Computed values

amorphous Al2O3 with 7.2 OH groups/nm², surface O atom (bonded to H and 2 Al; donating an H bond to O; 2.5 Å below the adsorbate-free surface's top heavy atom) beside intact adsorbed SiF2, surface coverage 0.90 nm⁻² / PBEsol ΔSCF on r2SCAN+rVV10 geometries (remark: its lab check passed, but had no case like this; one small patch, and a learned potential made the glass; the surface is metastable, as it has a lower form; a bond of the surface opens) / E_B(O 1s) (adsorbate-free surface E_vac = 0, calibrated to one experimental line): 537.97 eV / oxygen 1s core-electron binding energy shift (ΔCEBE) from the same level in the substrate: 1.93 eV
α-cristobalite SiO2(101) with 4.9 Q³ silanols/nm², surface O atom (bonded to Si, and to Hf of the adsorbate; 0.3 Å below the adsorbate-free surface's top heavy atom) beside the adsorbed product of the step O-Hf(NEtMe)3* + MeOH → O-Hf(NEtMe)2(OMe)* + HNEtMe (earlier: Hf(NEtMe)4 binds at O-H and loses NEtMe as HNEtMe), surface coverage 0.61 nm⁻² / PBEsol ΔSCF on r2SCAN+rVV10 geometries (remark: its lab check passed, but had no case like this; the product may have lower forms) / E_B(O 1s) (adsorbate-free surface E_vac = 0, calibrated to one experimental line): 536.38 eV / oxygen 1s core-electron binding energy shift (ΔCEBE) from the same level in the substrate: -1.56 eV
Si(100)-(2×1) slab with one OH at the same end of every dimer in a row and one H at the opposite end, O atom (in CO; bonded to C) of reacted CO (inserted into a surface Si-Si bond), surface coverage 0.85 nm⁻² / PBEsol ΔSCF on r2SCAN+rVV10 geometries (remark: other products may be lower; less sure, as electrons probably drifted into a level that the hole pulls down) / E_B(O 1s) (adsorbate-free surface E_vac = 0, calibrated to one experimental line): 535.37 eV
MgO(111) after surface hydroxylation, with 13.1 OH/nm² in bridging positions, surface O atom (bonded to H, and to O of the adsorbate; donating an H bond to O; 1.4 Å above the adsorbate-free surface's top heavy atom) beside reacted atomic O (turned into HO2 (with OH from the slab, on Mg)), surface coverage 1.09 nm⁻² / PBEsol ΔSCF on r2SCAN+rVV10 geometries (remark: other products may be lower; less sure, as electrons probably drifted into a level that the hole pulls down) / E_B(O 1s) (adsorbate-free surface E_vac = 0, calibrated to one experimental line): 536.13 eV / oxygen 1s core-electron binding energy shift (ΔCEBE) from the same level in the substrate: 3.77 eV
clean (110) surface of IrO2 / r2SCAN ΔSCF on r2SCAN+rVV10 geometries (remark: its lab check passed, but had no case like this; the thin slab distorts) / O 1s XPS binding energy in the bulk interior, Fermi-level referenced and calibrated to a single measured line: 530.08 eV
(-111)-oriented monoclinic HfO2 after surface hydroxylation (2.3 × 10¹⁴ terminal and 2.3 × 10¹⁴ bridging OH groups/cm²), O atom (in H2HfO2; bonded to H and Hf, and to Hf of the surface) of the adsorbed product of the step O-H* + O-Hf(OH)3* → (O)2Hf(OH)2* + H2O (earlier: HfCl4 binds at O-H and loses Cl as HCl, then H2O replaces the grafted group's Cl with OH, releasing HCl (three times)), surface coverage 0.76 nm⁻² / HSE06 ΔSCF on r2SCAN+rVV10 geometries (remark: its lab check passed, but had no case like this; the product may have lower forms) / E_B(O 1s) (adsorbate-free surface E_vac = 0, calibrated to one experimental line): 537.37 eV / oxygen 1s core-electron binding energy shift (ΔCEBE) from the same level in the substrate: 2.18 eV
clean (110) surface of molybdenum, O atom (in C5MoO5; bonded to C, and to 3 Mo of the surface) of the adsorbed product of the step Mo(CO)6 → Mo(CO)5* + CO*, surface coverage 0.89 nm⁻² / RPBE ΔSCF on r2SCAN+rVV10 geometries (remark: its lab check passed, but had no case like this; the product may have lower forms) / O 1s BE (vs. E_F, one-point calibration to experiment): 531.77 eV
hydroxylated monoclinic ZrO2 (-111) facet with 4.5 μ-OH groups per nm², surface O atom (bonded to 2 H and Zr; donating an H bond to S; 0.5 Å above the adsorbate-free surface's top heavy atom) beside reacted HexSH (split into C6H13S (on Zr) and H (on O)), surface coverage 0.75 nm⁻² / r2SCAN ΔSCF on r2SCAN+rVV10 geometries (remark: its lab check passed, but had no case like this; other products may be lower) / E_B(O 1s) (adsorbate-free surface E_vac = 0, calibrated to one experimental line): 537.92 eV / oxygen 1s core-electron binding energy shift (ΔCEBE) from the same level in the substrate: 3.26 eV / initial-state O 1s chemical shift referenced to the substrate signal: 1.70 eV / core-hole screening contribution to the O 1s BE shift relative to the substrate signal: 1.56 eV
bare Ru(0001), O atom (bonded to Ru) of intact adsorbed RuO4, coverage 0.99 per nm² / RPBE ΔSCF on r2SCAN+rVV10 geometries (remark: its lab check passed, but had no case like this; partly dissociated, with a bond stretched by over 18%; at best metastable, as a reacted form is lower) / O 1s BE (vs. E_F, one-point calibration to experiment): 529.32 eV
bare RuAl(110), O atom (bonded to Al and 2 Ru of the surface) of reacted RuO4 (split into O2Ru (on Al and Ru) and 2 × O (on Al and Ru)), coverage 1.00 per nm² / PBEsol ΔSCF on r2SCAN+rVV10 geometries (remark: its lab check passed, but had no case like this; other products may be lower) / O 1s BE (vs. E_F, one-point calibration to experiment): 530.11 eV
clean (111) surface of copper, O atom (in C5CrO5; bonded to C; one of 5 alike) of reacted Cr(CO)6 (split into C5CrO5 (on Cu) and CO (on Cu)), surface coverage 1.14 nm⁻² / PBEsol ΔSCF on r2SCAN+rVV10 geometries (remark: its lab check passed, but had no case like this; other products may be lower) / O 1s BE (vs. E_F, one-point calibration to experiment): 532.19 eV
MIM capacitor with TiN(001) electrodes, amorphous HfO2 and amorphous SiO2 dielectrics and 1.7 added O per nm², O atom (bonded to 2 Hf at 2.03 to 2.13 Å and 1 Ti at 2.08 Å; 2.8 Å from the defect's centre; 2.1 Å into the amorphous HfO2 from the electrode's outer plane) at an O vacancy (2.1 Å into the amorphous HfO2 from the electrode's outer plane) in a stack / r2SCAN ΔSCF (remark: atoms' shifts narrowly missed their lab check; one small model of the interface; includes a wider rearrangement of the stack; atoms move off their sites; the oxide's binding energies are probably too high) / O 1s BE (vs. E_F, calibrated to one measured line): 530.50 eV